| Formula | Symmetry | Method | ρ [g/cm³] | avg. NN distance rNN [Å] | a-axis lattice constant [Å] | Lattice parameter c [Å] | Average distance from the Ag site to its 12 nearest neighbors [Å] |
|---|---|---|---|---|---|---|---|
| RuAg | No. 123 | DFT (PBEsol) | 11.60 | 2.621 | 2.621 | 4.354 | 2.780 |